First-principles data

scheelite calcium wolframate, Cl incorporated on the O sublattice
functional: HSE06 hybrid DFT
remark: further charges may be stable
transition level above valence band (+1/0): 3.70 eV
transition level below conduction band (+1/0): 1.98 eV

Ba<sub>3</sub>W<sub>2</sub>O<sub>9</sub> (space group R-3c, no. 167), neutral vacant W site, W-rich
functional: r2SCAN meta-GGA
formation energy: 12.69 eV

beta-NaCaAlF<sub>6</sub>(10-10) slab, F termination above F, F and Ca, from the bulk band edges
functional: r2SCAN meta-GGA
ionization potential: 9.86 eV

RbBe<sub>2</sub>(BO<sub>3</sub>)F<sub>2</sub> (rubidium beryllium borate fluoride) (space group R-3c, no. 167), neutral vacant Be site, Be-rich
functional: r2SCAN meta-GGA
formation energy: 9.87 eV

ScRh<sub>2</sub>Si<sub>2</sub>(001) slab (space group I4/mmm, no. 139), a half layer of Sc termination above Si
functional: r2SCAN meta-GGA
outer atoms move out from slab middle (Sc): -0.50 Å

C6H8MnO4(010) slab (space group C2/c, monoclinic), MnH2O2 termination above 2 H
functional: r2SCAN+rVV10
moment within spheres of topmost atoms (Mn): 4.04 μB

bixbyite diindium trioxide, vacancy-assisted diffusion of substitutional B on In sites, q = -3
functional: RPA+ on r2SCAN's orbitals
remark: this method missed its lab check
migration barrier (in all three dimensions): 2.29 eV

InGaZnO<sub>4</sub> (indium gallium zinc oxide) (space group P2/m, no. 10), pair made of F incorporated on the O sublattice and Li incorporated on the Zn sublattice, an ordered alloy
functional: HSE06 hybrid DFT
net spin moment (charge +2): 2 μB
net spin moment (charge +1): 1 μB
net spin moment (charge 0): 0 μB

HgIn<sub>4</sub>P<sub>4</sub>S (space group R3m, no. 160), Mg incorporated on the In sublattice, site 3a at 0 0 0.6
functional: HSE06 hybrid DFT
transition level above valence band (0/-1): 0.04 eV
transition level below conduction band (0/-1): 1.13 eV

Cu<sub>2</sub>ZnSiS<sub>4</sub> (CZSiS) (space group Pc, no. 7), F incorporated on the S sublattice, site 2a at 0.62 0.14 0.99
functional: r2SCAN with HSE06 band edges
transition level above valence band (+1/-1): 1.93 eV
transition level below conduction band (+1/-1): 1.13 eV

Y<sub>2</sub>CrO<sub>6</sub>(20-1) slab (space group C2/c, no. 15), 2 O termination above O
functional: r2SCAN meta-GGA
filled surface states above valence top: 0.36 eV
tensile surface stress averaged over directions: 2.6 N/m

FeSbS (space group P2<sub>1</sub>/c, no. 14), Br incorporated on the S sublattice
functional: r2SCAN with HSE06 band edges
unpaired electrons (charge +1): 0.00
unpaired electrons (charge 0): 1
unpaired electrons (charge -1): 0.00

Rb<sub>5</sub>GeP<sub>3</sub>(001) slab (space group Pnma, no. 62), Rb termination above P
functional: r2SCAN+rVV10
outer atoms move out from slab middle (Rb): 0.34 Å

RbAlSiO<sub>4</sub> (space group Pna2<sub>1</sub>, no. 33), hole self-trapping
functional: r2SCAN meta-GGA
trapping energy: 1.07 eV
level above valence band: 3.05 eV
distortion energy: 1.98 eV
hopping barrier: 0.07 eV

ScI<sub>3</sub> (scandium(III) iodide) (space group R-3, no. 148), Mg incorporated on the Sc sublattice
functional: r2SCAN+rVV10 with HSE06 band edges
remark: further charges may be stable
emission width at 300 K (electron capture at charge 0): 0.47 eV

Ag2GaBS4 (space group I-4), B vacancy
functional: HSE06 hybrid DFT
remark: further charges may be stable
transition level above valence band (+1/-1): 0.75 eV
transition level below conduction band (+1/-1): 2.07 eV
transition level above valence band (-1/-3): 1.46 eV
transition level below conduction band (-1/-3): 1.35 eV